Simulation summary

With GGA-PBEsol, we obtain for trigonal KLiCdS2 (P3m1, No. 156) a n_∞ (orientational average) of 2.152.